## 4H-silicon carbide, F-B pair (F$_{C}$–B$_{Si}$), 4H structure, net charge 0, Cs-symmetric geometry
RPBE at r²SCAN's lattice results
⟨d(B–C)⟩ over 3 C neighbors of the defect B: 1.644 Å
F–Si bond length at the defect: 1.664 Å

## L12 NbZn$_{3}$, after r2SCAN structural relaxation
HSE06 hybrid DFT results
resistivity–mean free path product, constant-λ approximation: 14.9 ×10⁻¹⁶ Ω m²

## gas-phase dissociative electron attachment e⁻ + GaCl2(NHtBu) → GaCl(NHtBu) + Cl⁻
ωB97M-V//ωB97X-D3(BJ) results
remark: not checked against measurements
thermodynamic threshold energy at 0 K: 0.76 eV

## the aqueous cleavage of the Ge-Ge bond of Ge(OH)3-GeH3 (a cluster model of germanium) by HF, 3 further explicit waters, etchant at 1 mol/L, associative path
r²SCAN-D4/SMD//B3LYP-D4 results
remark: this method missed its lab check; the change with temperature is unreliable; ωB97M-V's barriers for Ge and SiGe are far above those from measured etch rates
log10 of the per-bond transition state theory rate in s⁻¹ at 80 °C in 1 M etchant: -10.2

## single Se atom on a freestanding h-BN monolayer with one B vacancy, at the point of landing
r²SCAN+rVV10 results
calculated gap between the highest occupied and lowest unoccupied states at Γ for a sheet supercell of 71 atoms: 1.46 eV

## o-phase HfO$_{2}$(100) on an amorphous SiO$_{2}$ layer, interstitial O (charge 0; 6.2 Å into the amorphous SiO2 from the interface; nearest its centre are O at 0.0 Å, Si at 1.6 Å and Si at 1.6 Å) in a stack
PBEsol on HSE06 geometries results
remark: atoms' shifts narrowly missed their lab check; one small model of the interface
defect-induced initial-state ΔE$_{B}$(O 1s) for one atom at a distance of 2.9 Å from the defect center: 0.01 eV
defect-induced initial-state ΔE$_{B}$(Si 2p) for one atom at a distance of 3.4 Å from the defect center: -0.06 eV
defect-induced initial-state ΔE$_{B}$(O 1s) for one atom at a distance of 3.7 Å from the defect center: 1.28 eV
mean initial-state O 1s core-electron binding energy shift (ΔCEBE) induced by the defect on 2 atoms lying 3.9 Å from its centre: 0.06 eV
defect-induced initial-state ΔE$_{B}$(Si 2p) for one atom at a distance of 4.0 Å from the defect center: 0.02 eV
initial-state ΔBE(O 1s) due to the defect (single atom, lower ΔBE of 2 site types 4.1 Å from defect center): 0.02 eV

## the third transition state in the aqueous cleavage of the Si-Ge bond of Si(OSiH3)2(GeH3)-GeH3 (a cluster model of SiGe under its native oxide) by F⁻, 3 further explicit waters, etchant at 1 mol/L, associative path; at this point: Si-O forms
ωB97M-V/SMD//B3LYP-D4 results
IAO partial charge of the central Si: 1.56 e
IAO charge q(Ge) of the leaving atom: -0.41 e
WBI(Si–O, forming): 0.20

## gas-phase dissociative ionization e⁻ + dmbd → CH3CCH2⁺ + CH3CCH2 + 2 e⁻, parent molecule: 2,3-dimethyl-1,3-butadiene
r²SCAN-D4//ωB97X-D3(BJ) results
thermodynamic threshold energy at 0 K: 11.76 eV

## gas-phase ligand exchange Pt(CH3)2(cod) + Si2H6 → PtH(CH3)(cod) + CH3SiH2SiH3, cod: 1,5-cyclooctadiene
ωB97M-V//ωB97X-D3(BJ) results
remark: not checked against measurements; part of the path wasn't followed, so the barrier may be higher
enthalpy of the singlet transition state for step 1 of 2 relative to the separated reactants at 298 K: 51.3 kJ/mol

## freestanding ZrO$_{2}$ membrane with (111) faces and 5 cation layers, derived from the polar oIII polymorph (Pca2_1), polar axis along c, 1 H$_{2}$O adsorbed on each surface and 1 H⁺ transferred from the positive to the negative surface per 46 Å² cell
one-shot HSE06 on r²SCAN+rVV10 orbitals and geometries results
remark: not checked against measurements; sensitive to the arrangement of H
ionization potential change ΔI compared with the bare slab (bulk valence band top to vacuum level, both faces averaged): -0.61 eV

## reaction Ir(acac)3* + O* → Ir(acac)2* + CH3C(O)2CHC(CH3)O* on Ir(111), acac: acetylacetonate
RPBE//rev-vdW-DF2 results
remark: the path may rise further; the barrier may be far too high, as the path may not begin at the reactant's lowest pose; only an estimate, as no saddle converged
activation barrier from reactants adsorbed at infinite separation: 1.76 eV

## gas-phase dissociative electron attachment e⁻ + BMe(OMe)2 → B(OMe)2 + CH3⁻
PBE0-D3(BJ)//ωB97X-D3(BJ) results
remark: not checked against measurements
thermodynamic threshold energy at 0 K: 4.44 eV